Simulation summary

[DFT (PBEsol)] GaAl₅Sb₆ (P3m1), neutral vacancy on the Sb sublattice (site 4 of 6), 48 atoms per supercell, pure elements as reference (remark: doubtful: it includes the strain energy of another functional's geometry): defect formation energy = 2.53 eV
[PBE+U] O2-LiCoO₂(112̄0) slab (P6₃mc), 7.0 Å thin film: E_vac − E_CBM = 4.26 eV
[HSE06 hybrid DFT] ScSnGeSbSeS₄ (P3m1) (remark: doubtful: it includes the strain energy of another functional's geometry): E_mix (ref. ScSnGeSbSe₅ and ScSnGeSbS₅, both P3m1) = 28.90 meV/atom
[DFT (PBE)] Sc₃In₂N₅ (C2/m), Ti dopant on an In site, on 1 of 6 sublattice sites: cell length a = 10.64 Å, cell length b = 3.241 Å, lattice parameter c = 7.919 Å, mean distance between the dopant and its 6 nearest neighbours = 2.199 Å, atomic volume change ΔΩ/Ω0 = -1.901 %
[PET-OMAD-S+D3(BJ) (machine-learned potential)] C11b FeAl₂: atomic volume = 12.0 Å³/atom
[r2SCAN meta-GGA] Li4PH (I41/a) (remark: doubtful: it includes the strain energy of another functional's geometry): ΔEf = -0.59 eV atom⁻¹
[PBE+D3(BJ)] LaOI (P4/nmm): harmonic average of the effective mass of holes over crystal directions = 0.648 m0
[DFT (PBE)] GeSi3C3Sn (P3m1): density of electronic states g(E) within roughly 0.4 eV on either side of the Fermi level = 0.132 states/eV per atom
[DFT-LDA] Co₄HfZrGe₄ (Cmmm): atomic volume = 13.9 Å³/atom
[PET-MAD-S 1.6+D3(BJ) (machine-learned potential)] BiSbTe₃ (R3m), neutral Sb antisite on the Te site (next to 3 Bi), 35 atoms per supercell, pure elements as reference: defect formation energy = 0.80 eV
[rev-vdW-DF2] FeCoTe₂ (P4̄m2): bulk modulus B0 = 39 GPa
[DFT (PBEsol)] GeSiO4 (Cmmm), (100) surface, 12.1 Å film: γ_surf = 1.27 J/m2
[DFT (PBE)] LiFeP(100) slab (P4/nmm), 3.6 Å thin film (remark: doubtful): workfunction = 3.96 eV
[PBE+D3(BJ)] tetradymite-type Sb2SeTe2 (R-3m), Ti substituting for Sb, 7.14% Ti: cell length a = 4.185 Å, lattice parameter c = 29.28 Å, mean distance between the dopant and its 6 nearest neighbours = 2.735 Å, atomic volume change ΔΩ/Ω0 = -0.367 %
[PET-OMat-S (machine-learned potential)] Co₅Pd₂ (R3̄m): elastic stiffness c44 = 72.70 GPa, ν (Hill average) = 0.297
[PBE+D3] Sb3AsO6 (P21): harmonic average of the effective mass of holes over crystal directions = 1.413 m0
[DFT (PBE)] CoAuSe₄(010) slab (P2₁/c), 12.0 Å thin film: workfunction = 5.06 eV
[DFT (PBE)] SnSiS₂TeSe, two-dimensional crystal (remark: doubtful: the cell and its end members may not have kept one structure): mixing enthalpy ΔH_mix with respect to SnSiS₂Se₂ and SnSiS₂Te₂ in the same 2D structure = -2.925 meV/atom
[DFT (PBE)] bcc Fe(110) slab (Im3̄m), 4.0 Å thin film: γ_surf = 2.41 J/m2; vs measured: Fe (Im-3m): mean surface energy = 2 J/m² (rounded value)
[PET-OMat-S (machine-learned potential)] NiAg₂Al₃(110) slab (P4/mmm), 6.3 Å thin film: γ_surf = 1.00 J/m2
[r2SCAN meta-GGA] alpha-Ga2O3 (R-3c), N substituting for O, 16.7% N: cell length a = 5.047 Å, lattice parameter c = 13.48 Å, mean distance between the dopant and its 4 nearest neighbours = 2.046 Å, atomic volume change ΔΩ/Ω0 = 2.235 %
[rev-vdW-DF2] 1T-TiSSe (P3m1), sheet, 1 layer: ΔEf = -1.24 eV atom⁻¹
[DFT (PBEsol)] Zn₄S₃Se (Amm2): ΔEf = -0.77 eV atom⁻¹
[AIREBO (force field)] C (Fmmm), two-dimensional crystal, N = 4 layers (remark: doubtful: it includes the strain energy of another functional's geometry): energy of cleavage = 0.31 J/m2